DFT results

compound  functional  valence band step from NaBiO3 to Al2O3 [eV]  conduction band step from NaBiO3 to Al2O3 [eV]
R-3c Al2O3(0001) on R-3 NaBiO3(0001)  r2SCAN+rVV10 with HSE06 band edges  1.26  6.83